Calculated properties

Q: What does DFT-r2SCAN give for Ga2 Ni1 Pt3 Y2 (P3m1, #156)?
A: The width of hyperbolic range is 0.00 eV and the mean interband ε2 from 800 to 2500 nm is 36.